{"formula": "hexagonal NiZr6Ge2", "sg": "P-62m", "xc": "PBEsol+DMFT", "computed band gap Eg [eV]": 0.0}
{"formula": "Ca3ZnAl3Ge2", "sg": "P31m", "case": "Cu substituting for Ge, 1 in 6", "xc": "GGA-PBEsol", "energy of substitution [eV]": 1.2}
{"formula": "trigonal Zn4Cd2S3Se3", "sg": "P3m1", "case": "point defect Sb_S (site 1 of 3), 1 out of 12", "xc": "r²SCAN", "remark": "doubtful: the moment doesn't fit the electron count, so bands are partly filled on this k-mesh", "M_tot per cell [Bohr magnetons]": 0.556, "highest spin magnetic moment among all atomic sites [Bohr magnetons]": 0.135}
{"formula": "Cd4HgS3Te2", "sg": "Cm", "case": "(010) surface, 6.5 Å film", "xc": "SCAN+rVV10", "remark": "doubtful: it includes the strain energy of another functional's geometry", "specific surface energy [J/m^2]": 0.4}
{"formula": "monoclinic BiLuO4", "sg": "P2_1/c", "case": "(001) surface plane, 7.6 Å slab", "xc": "r²SCAN", "computed band gap Eg [eV]": 0.8}
{"formula": "monoclinic Al9Ni2", "sg": "P2_1/c", "xc": "DFT-LDA", "DOS within ~0.4 eV of EF [states/eV per atom]": 0.330}
{"formula": "tetragonal AgK4Cl5", "sg": "I4", "case": "(110) surface plane, 13.5 Å slab", "xc": "HLE17", "electron affinity (EA) [eV]": 1.6}
{"formula": "tetragonal LaSrGe4", "sg": "I-4m2", "xc": "r²SCAN", "a [Å]": 4.577, "lattice parameter c [Å]": 14.15}